{"formula": "interstitial O near the interface of amorphous HfO2 on amorphous In2O3", "case": "2.5 Å into the amorphous HfO2 from interface 1, bonded to 2 Hf + 1 O at charge +2, bonded to 3 Hf at charge -2", "xc": "HSE06 hybrid DFT", "remark": "one site in one model; a metastable level; its depth differs with its charge; this method missed its lab check", "transition level above valence band of amorphous In2O3 (+2/+1) [eV]": 1.51, "transition level below conduction band of amorphous In2O3 (+2/+1) [eV]": 0.53, "transition level above valence band of amorphous HfO2 (+2/+1) [eV]": 1.79, "transition level below conduction band of amorphous HfO2 (+2/+1) [eV]": 3.77}